First-principles data

1. InSbSeTe₂ (space group C2/m): r2SCAN+D3(BJ) (remark: without LO-TO splitting) highest Γ-point phonon frequency 186 cm⁻¹
2. ZrMoSn2S8 (space group C2/m): PBEsol (remark: without LO-TO splitting) highest Γ-point phonon frequency 336 cm⁻¹